DFT results

ordered YHf0.5Ti0.5NO2 (C2) was studied in HSE06 (remark: doubtful: the cell and its end members may not have kept one structure), where its energy relative to the composition-weighted average of YTiNO2 and YHfNO2 in their I212121 forms equals 5.791 meV per atom.